formula	case	functional	remark	result
OH-terminated a-WO3 (4.1 OH/nm²) as a model for tungsten native oxide	aniline adsorbed, simulation cell cross-section 1.46 nm²	r2SCAN+rVV10	one patch of a glass that a learned potential made	shortest N–H distance between the molecule and the surface (N in the molecule, H in the surface) 1.61 Å; shortest H–O distance between the molecule and the surface (H in the molecule, O in the surface) 2.29 Å; net Bader charge of the adsorbed molecule 0.14 e
amorphous SiO2 surface with an OH density of 4.1 nm⁻²	tris(dimethylamino)silane adsorbed, simulation cell cross-section 1.45 nm²	r2SCAN+rVV10	one patch of a glass that a learned potential made; the slab has a lower form	shortest N–H distance between the molecule and the surface (N in the molecule, H in the surface) 1.69 Å; net Bader charge of the adsorbed molecule 0.16 e
hydroxylated hexagonal La2O3(0001) slab with a surface OH concentration of 10.0 nm⁻²	(dimethylamino)trimethylsilane adsorbed, simulation cell cross-section 1.20 nm²	r2SCAN+rVV10	the slab has a lower form; the surface has many forms, and lower ones may exist	shortest N–H distance between the molecule and the surface (N in the molecule, H in the surface) 1.91 Å; net Bader charge of the adsorbed molecule 0.01 e
β-Si3N4(0001) with 6.0 OH/nm² and 6.0 NH/nm²	bis(tert-butylimido)bis(dimethylamido)molybdenum adsorbed, simulation cell cross-section 1.50 nm²	r2SCAN+rVV10	the slab has a lower form	shortest N–H distance between the molecule and the surface (N in the molecule, H in the surface) 1.52 Å; largest Mo-N bond stretch on adsorption 4 %; net Bader charge of the adsorbed molecule 0.13 e
TiN(111), with a full layer of NH in the places of the next N	(dimethylamino)trimethylsilane adsorbed, 0.93 nm² cell	r2SCAN+rVV10	-	shortest N–H distance between the molecule and the surface (N in the molecule, H in the surface) 2.19 Å; net Bader charge of the adsorbed molecule 0.01 e